First-principles data

Co₃SrO₆ in C2/m | HSE06 | sizes of the largest moments within atomic spheres (Co): 1.04 μB
NbMgSr₂O₆ in Fm3̄m | HSE06 | sizes of the largest moments within atomic spheres (O): 0.18 μB
Pb₃Cr₂P₄O₁₆ in P2₁/c | HSE06 | sizes of the largest moments within atomic spheres (Cr): 2.45 μB
Rb2UBr5F in Cm | HSE06 | sizes of the largest moments within atomic spheres (U): 1.60 μB
MnBaCl₆ in C2/c | HSE06 | sizes of the largest moments within atomic spheres (Mn): 3.16 μB
FeBa₂TeO₆ in C2/m | HSE06 | sizes of the largest moments within atomic spheres (Fe): 3.40 μB
KF2 in C2 | HSE06 | sizes of the largest moments within atomic spheres (F): 0.49 μB
CrHfSnO6 in P-31c | HSE06 | sizes of the largest moments within atomic spheres (Cr): 1.70 μB
Na4Y3VO8 in C2/m | HSE06 | sizes of the largest moments within atomic spheres (V): 1.61 μB
cobalt metaphosphate (CoP₂O₆) in C2/c | HSE06 | sizes of the largest moments within atomic spheres (Co): 2.64 μB
TiKBr₄ in P1̄ | HSE06 | sizes of the largest moments within atomic spheres (Ti): 0.87 μB
CuNa₂Cl₄ in C2/m | HSE06 | sizes of the largest moments within atomic spheres (Cu): 0.67 μB
Cu₄AgF₇ in Imm2 | HSE06 | sizes of the largest moments within atomic spheres (Cu): 0.79 μB
Cs3KV2Br9 in C2/m | HSE06 | sizes of the largest moments within atomic spheres (V): 2.50 μB
CsNaCoBr4 in P21/m | HSE06 | sizes of the largest moments within atomic spheres (Co): 2.59 μB
RuCoSr₂O₆ in C2/m | HSE06 | sizes of the largest moments within atomic spheres (Co): 3.02 μB | sizes of the largest moments within atomic spheres (Ru): 1.59 μB | sizes of the largest moments within atomic spheres (O): 0.21 μB
Sn₂InCeBr₈ in P2/m | HSE06 | sizes of the largest moments within atomic spheres (Ce): 0.99 μB
Pt₆La₄O₁₉ in I23 | HSE06 | sizes of the largest moments within atomic spheres (Pt): 0.14 μB
CuMgMn3O8 in C2/m | HSE06 | sizes of the largest moments within atomic spheres (Mn): 3.40 μB | sizes of the largest moments within atomic spheres (Cu): 1.02 μB | sizes of the largest moments within atomic spheres (O): 0.21 μB
CoSb₂O₃Cl₂ in P1̄ | HSE06 | sizes of the largest moments within atomic spheres (Co): 2.57 μB
FeP₂O₇ in P2₁/m | HSE06 | sizes of the largest moments within atomic spheres (Fe): 4.11 μB | sizes of the largest moments within atomic spheres (O): 0.24 μB
V₂PbCl₆ in P3̄1m | HSE06 | sizes of the largest moments within atomic spheres (V): 2.49 μB
IrHoF₇ in P2₁ | HSE06 (remark: 4f moments left out) | sizes of the largest moments within atomic spheres (Ir): 0.53 μB
Mn₅(HPO₄)₂(PO₄)₂·4H₂O in C2/c | HSE06 | sizes of the largest moments within atomic spheres (Mn): 4.28 μB
YNiHf2N4 in Cmcm | HSE06 | sizes of the largest moments within atomic spheres (Ni): 0.87 μB
MoTaCa₂O₆ in P2₁/m | HSE06 | sizes of the largest moments within atomic spheres (Mo): 1.57 μB
FeSe₃O₉ in Cc | HSE06 | sizes of the largest moments within atomic spheres (Fe): 3.47 μB
Rb3NaSc2Cl9 in P-3m1 | HSE06 | sizes of the largest moments within atomic spheres (Sc): 0.33 μB
NbGa₂Ba₃O₉ in P3̄m1 | HSE06 | sizes of the largest moments within atomic spheres (O): 0.33 μB
Zn2FeV3O11 in P-1 | HSE06 | sizes of the largest moments within atomic spheres (Fe): 3.96 μB
tribasic copper chloride (Cu₂(OH)₃Cl) in C2/m | HSE06 | sizes of the largest moments within atomic spheres (Cu): 0.78 μB
C₇H₆CuMo₂N₄O₇ in P1̄ | HSE06 | sizes of the largest moments within atomic spheres (Cu): 0.73 μB